Calculated properties

Crystal & Space group & Case & Functional & Result \\
\hline
SbAs3Se6 & P-1 & - & r2SCAN+rVV10 & net magnetic moment μ 0.0 Bohr magnetons per atom \\
NaCu$_{7}$Ga$_{8}$O$_{16}$ & C2/m & - & r2SCANh & computed VBM–CBM gap 2.2 eV \\
MgCoAl4 & Pmma & - & r²SCAN & E$_{form}$ -0.2 eV atom⁻¹ \\
AgCd$_{2}$AlTe$_{4}$ & I$\bar{4}$2m & - & r2SCAN+rVV10 & mass per unit volume 5.57 g/cm^3; decomposition energy ΔE$_{d}$ (compound minus competing phases) 1 meV per atom; cohesive energy (E$_{coh}$) 2.89 eV atom⁻¹ \\
Dy$_{2}$Co$_{2}$In & Cmmm & - & r²SCAN & mass per unit volume 8.92 g/cm^3; decomposition energy ΔE$_{d}$ (compound minus competing phases) -14 meV per atom; DOS at the Fermi level 0.56 per eV per atom \\
Ti2CSb & P63/mmc & (10-13) surface & r²SCAN & workfunction 4.3 eV \\
Mn$_{3}$Pt & P$\bar{4}$m2 & - & r²SCAN & G-modulus 62 GPa; Young's modulus (Y) 159 GPa \\
Zr2Cd3In3 & Pmmm & (001) surface & RPA, on RPBE's structures & adsorption energy of CO in the random phase approximation -1.51 eV \\
La7LuNb24O72 & P1 & no spin & r²SCAN & E$_{form}$ -3.1 eV atom⁻¹ \\
K$_{3}$Au$_{4}$ & Immm & - & r²SCAN & E$_{form}$ -0.3 eV atom⁻¹ \\
rutile tin dioxide & P4$_{2}$/mnm & - & r2SCANh & net magnetic moment μ 0.0 Bohr magnetons per atom \\
ZrReSi & Pnma & - & r²SCAN & E$_{form}$ -0.7 eV atom⁻¹ \\